compound & symmetry & case & theory & remark & result \\
\hline
(100)-oriented Y2Si3N4O3 surface & P-421m & 7.6 Å film & DFT-PBE & - & conduction band minimum below the vacuum level 3.0 eV \\
vanadium titanium silicide VTiSi2 & Pmmm & neutral Ti vacancy (Vac_{Ti}), 32-atom cell, from the pure elements & DFT-PBE & - & defect formation energy 2.1 eV \\
GaBPAs & R3m & Si-on-As substitution (SiAs), 1 in 7 & DFT (r2SCAN) & - & DOS within ~0.4 eV of EF 0.106 states/eV per atom \\
tantalum sulfide Ta2S5 & Pmmn & W-on-Ta substitution (WTa), 1 in 8 & DFT-PBE & doubtful: it includes the strain energy of another functional's geometry & substitutional energy 1.7 eV \\
ordered InGa0.5Al0.5O3 & Cm & - & DFT (r2SCAN) & - & formation enthalpy -2.1 eV per atom \\
InAlPAs & R3m & (11-20) surface, 12.4 Å film & DFT-PBEsol & - & conduction band minimum below the vacuum level 4.1 eV \\
(010)-oriented ordered In0.2Ga0.4Al0.4As surface & Cm & 4.1 Å film & DFT (LDA) & - & conduction band minimum below the vacuum level 3.8 eV \\
TiNbMo2 & Imm2 & (010) surface, 6.6 Å film & WC & - & DOS within ~0.2 eV of EF 1.319 states/eV per atom \\